Calculated properties

According to optB88-vdW, GeTaCSn (Pmm2) has a density of states within about 0.2 eV of the Fermi level of 0.572 states/eV per atom and a mean Fermi velocity of 4.598 10⁵ m/s.

According to DFT-PBEsol, RuCoNiSi6 (P3m1) (uniaxial strain ∥ [1-100]: -1%) has a density of states within about 0.2 eV of the Fermi level of 0.348 states/eV per atom, an energy relative to the unstrained cell of 0.682 meV/atom and a uniaxial stress, positive in tension of -1.536 GPa.

At the MACE-MPA-0 (machine-learned potential) level, Cu3In2AlO6 (P-3m1) shows a volume of 13.0 Å³/atom.

At the DFT-PBE level, BaTiTe2H2 (Pmm2) shows an energy of formation of -0.64 eV/atom.

At the DFT-PBEsol level, aluminium hydride (AlH3) (R-3c) shows a lowest optical phonon at the zone centre (negative if imaginary) of 285.7 cm⁻¹.

As measured, GaAs (F-43m) at ambient pressure has a hole mass of 0.45 m_e (valence band mass). According to PBE+D3(BJ), zinc blende gallium monoarsenide (F-43m) (under 3 GPa pressure) has a hole mass (harmonic mean over directions) of 0.089 m_e.

At the revPBE level, wolfram (W) (Im-3m) shows a density of states within about 0.2 eV of the Fermi level of 0.443 states/eV per atom and a mean Fermi velocity of 8.237 10⁵ m/s.

At the DFT-PBEsol level, Al4PAs3 (P-43m) (uniaxial strain ∥ [001]: -1%) shows a density of 3.400 g/cm³, a mean distance to the nearest neighbour of 2.413 Å, a shortest distance from Al to its first shell of neighbours of 2.391 Å, a longest distance from Al to its first shell of neighbours of 2.449 Å and a mean transverse strain of 0.341 %.

At the DFT-PBEsol level, BaNiHfO4 (I4mm) shows a density of 8.064 g/cm³, a mean distance to the nearest neighbour of 2.056 Å, a lattice constant a of 3.698 Å, a lattice constant c of 13.21 Å and a mean distance from the Ni site to its 4 nearest neighbours of 1.868 Å.

According to DFT-PBEsol, GeSc2SeTe3 (Imm2) ([010] axis strained by +1.6%, remaining dimensions unchanged) has an energy relative to the unstrained cell of 2.506 meV/atom and a uniaxial stress, positive in tension of 2.035 GPa.

According to DFT-PBEsol, CaCdMo2O8 (I-4) (-0.5% biaxial strain in the (100) plane) has a lattice constant c of 11.13 Å, a density of 5.274 g/cm³, a mean distance to the nearest neighbour of 1.874 Å, a shortest distance from Cd to its first shell of neighbours of 2.379 Å, a longest distance from Cd to its first shell of neighbours of 2.425 Å and a strain normal to the (100) plane of 0.509 %.

In experiments on Al0.5In0.5N (alloy, wurtzite, P63mc), the optical gap is 2.56 eV (film, sputtered on sapphire, degenerate n-type 10^20-10^21 cm-3, Burstein-Moss shifted). According to HSE06@PBE, InAlN2 (P3m1) (ε_biax = -0.75% in the (0001) plane) has a calculated smallest direct gap of 2.130 eV.